1. OH-terminated amorphous Al<sub>2</sub>O<sub>3</sub> (7.2 OH nm⁻²), reaction W(CO)6 → W(CO)5* + CO at a full inhibitor layer of aniline (bound by aniline + OH* → C6H6N* + H2O; 4.5 per nm²), less one molecule per cell,, in-plane cell area 1.11 nm², pressure of the gas 10 Pa: transition-state theory on optB88-vdW//r2SCAN+rVV10 (remark: not checked against measurements; from a constrained structure, not a true saddle; one patch of a glass that a learned potential made; the slab has a lower form; with estimated vibrations) log10 of the net turnover frequency in s⁻¹ at 150 °C, neglecting competing reactions -25.6, log10 of the net turnover frequency in s⁻¹ at 250 °C, neglecting competing reactions -20.8, log10 of the net turnover frequency in s⁻¹ at 350 °C, neglecting competing reactions -17.6
2. OH-terminated amorphous SiO<sub>2</sub> (4.1 OH nm⁻²), reaction O-[C3H9Si]* + Mo(NtBu)2(NMe2)2 → O-Mo(NtBu)2(NMe2)* + [C3H9Si]NMe2 (Mo(NtBu)2(NMe2)2 = bis(tert-butylimido)bis(dimethylamido)molybdenum) at a full inhibitor layer of (dimethylamino)trimethylsilane (bound by SiMe3(NMe2) + H* → SiC3H9* + C2H7N; 2.8 per nm²), less one molecule per cell,, in-plane cell area 1.45 nm², pressure of the gas 10 Pa: transition-state theory on rev-vdW-DF2//r2SCAN+rVV10 (remark: not checked against measurements; an unconfirmed saddle; one patch of a glass that a learned potential made; the slab has a lower form; with estimated vibrations) log10 of the net turnover frequency in s⁻¹ at 150 °C, neglecting competing reactions -25.4, log10 of the net turnover frequency in s⁻¹ at 250 °C, neglecting competing reactions -21.4, log10 of the net turnover frequency in s⁻¹ at 350 °C, neglecting competing reactions -18.7
3. amorphous Si<sub>3</sub>N<sub>4</sub> film surface with NH<sub>2</sub> and NH site densities of 4.3 and 4.3 nm⁻², respectively, reaction [C5HF6O2]* + Ru(EtCp)2 → EtCp* + [C5HF6O2]Ru(EtCp) (Ru(EtCp)2 = bis(ethylcyclopentadienyl)ruthenium) at a full inhibitor layer of hexafluoroacetylacetone (enol) (bound by Hhfac + NH2* → C5HO2F6* + NH3; 1.7 per nm²), less one molecule per cell,, in-plane cell area 1.16 nm², pressure of the gas 10 Pa: transition-state theory on HSE06-D3(BJ)//r2SCAN+rVV10 (remark: not checked against measurements; from a constrained structure, not a true saddle; its edge-sharing tetrahedra may be unusually reactive; one patch of a glass that a learned potential made; the final products' energy is unknown; the slab has a lower form; with estimated vibrations) log10 of the net turnover frequency in s⁻¹ at 150 °C, neglecting competing reactions -60.7, log10 of the net turnover frequency in s⁻¹ at 250 °C, neglecting competing reactions -49.3, log10 of the net turnover frequency in s⁻¹ at 350 °C, neglecting competing reactions -41.6
4. OH-terminated amorphous HfO<sub>2</sub> (6.7 OH nm⁻²), reaction HfCl4 → HfCl3* + Cl* at a full inhibitor layer of trimethoxy(propyl)silane (bound by Si(nPr)(OMe)3 + H* → SiC5H13O2* + CH4O; 2.5 per nm²), less one molecule per cell,, in-plane cell area 1.19 nm², pressure of the gas 10 Pa: transition-state theory on HSE06-D3(BJ)//r2SCAN+rVV10 (remark: not checked against measurements; from a constrained structure, not a true saddle; one patch of a glass that a learned potential made; the product can fall back, so it assumes a further step that takes 1 s; with estimated vibrations) log10 of the net turnover frequency in s⁻¹ at 150 °C, neglecting competing reactions -7.6, log10 of the net turnover frequency in s⁻¹ at 250 °C, neglecting competing reactions -6.0, log10 of the net turnover frequency in s⁻¹ at 350 °C, neglecting competing reactions -5.0
5. Ru(0001) (clean surface), reaction RuO4 → RuO3* + O* at a full inhibitor layer of butanal (bound by butanal → C4H7O* + ½ H2; 3.8 per nm²), in-plane cell area 1.57 nm², pressure of the gas 10 Pa: transition-state theory on r2SCAN+rVV10 (remark: not checked against measurements; from a constrained structure, not a true saddle; the adsorbed precursor is ionized, so this holds only at about one per cell; the inhibitors move aside, over an unknown barrier; the rate leaves out the wait in a deeper state, so may be far too fast; the top may be a constrained point on the way into the layer; with estimated vibrations) log10 of the net turnover frequency in s⁻¹ at 150 °C, neglecting competing reactions 4.3, log10 of the net turnover frequency in s⁻¹ at 250 °C, neglecting competing reactions 4.2, log10 of the net turnover frequency in s⁻¹ at 350 °C, neglecting competing reactions 4.0
6. W(110) (clean surface), reaction Si2Cl6 → Si2Cl3* + Cl* + Cl* + Cl* (in which further bonds part too), in-plane cell area 1.13 nm², pressure of the gas 10 Pa: transition-state theory on rev-vdW-DF2//r2SCAN+rVV10 (remark: this method missed its lab check on sticking probabilities; a lower, reacted state exists; other bonds change too) log10 of the net turnover frequency in s⁻¹ at 150 °C, neglecting competing reactions 4.1, log10 of the net turnover frequency in s⁻¹ at 250 °C, neglecting competing reactions 3.7, log10 of the net turnover frequency in s⁻¹ at 350 °C, neglecting competing reactions 3.1, log10 of the net turnover frequency in s⁻¹ at 450 °C, neglecting competing reactions 2.6
7. clean (100) surface of TiN, reaction RuCp2 → C10H9Ru* + H* (by C-H scission, with the H going to the surface's N; RuCp2 = bis(cyclopentadienyl)ruthenium) at a full inhibitor layer of butanethiol (bound by BuSH → C4H9S* + ½ H2; 5.6 per nm²), in-plane cell area 1.78 nm², pressure of the gas 10 Pa: transition-state theory on rev-vdW-DF2//r2SCAN+rVV10 (remark: not checked against measurements; from a constrained structure, not a true saddle; the final products' energy is unknown; the inhibitors move aside, over an unknown barrier; the reference layer relaxed to a lower form; with estimated vibrations) log10 of the net turnover frequency in s⁻¹ at 150 °C, neglecting competing reactions -74.9, log10 of the net turnover frequency in s⁻¹ at 250 °C, neglecting competing reactions -60.6, log10 of the net turnover frequency in s⁻¹ at 350 °C, neglecting competing reactions -50.8